DFT results

According to DFT (LDA), monoclinic In₂Al₅ [No. 12] has a density of states within about 0.2 eV of the Fermi level of 0.397 states/eV per atom.